First-principles data

[r2SCAN+rVV10] NbS2I2 [C2/m]: average Bader volume of Nb = 13.2 Å³, average Bader volume of S = 24.4 Å³, average Bader volume of I = 40.3 Å³
[DFT-r2SCAN] ScHf2Pt2 [P4/mbm]: mean net atomic charge of Sc from Bader analysis = 1.31 e, mean net atomic charge of Hf from Bader analysis = 1.60 e, mean net atomic charge of Pt from Bader analysis = -2.26 e